DFT results

- amorphous InGaZnO4 (cooled at 3 K/ps), O atom (bonded to 2 In and 1 Zn; 3.11 Å from the defect) at interstitial H (charge -1; as a hydroxyl; nearest metals Ga at 2.4 Å, In at 2.5 Å, Zn at 2.6 Å, In at 2.6 Å and Ga at 3.5 Å): LAK on r2SCAN geometries (remark: such values missed their lab check; a learned potential made the glass; metals trap two of the electrons, and in HSE06 such forms are almost never as stable as charge +1; includes a lasting rearrangement of the glass) ¹⁷O quadrupole coupling C_Q (eQV_zz/h) 2.74 MHz
- amorphous InGaZnO_x (In/Ga/Zn molar ratio 2/1/1), O atom (bonded to 1 In, 2 Ga and 1 Zn at 1.87 to 2.32 Å), undefected host, quenched structure no. 7: HSE06 on r2SCAN geometries (remark: such values missed their lab check; a learned potential made the glass) ¹⁷O quadrupole coupling C_Q (eQV_zz/h) 3.14 MHz
- amorphous InGaZnO_x (In/Ga/Zn molar ratio 3/1/2), O atom (bonded to 4 In at 2.16 to 2.23 Å), undefected host, quenched structure no. 6: HSE06 on r2SCAN geometries (remark: such values missed their lab check; a learned potential made the glass) ¹⁷O quadrupole coupling C_Q (eQV_zz/h) 3.01 MHz
- amorphous InGaZnO_x (In/Ga/Zn molar ratio 2/2/1), O atom (bonded to 2 In and 1 Ga at 1.78 to 2.17 Å), undefected host, quenched structure no. 7: r2SCAN with semicore states (remark: such values missed their lab check; a learned potential made the glass) ¹⁷O quadrupole coupling C_Q (eQV_zz/h) 4.69 MHz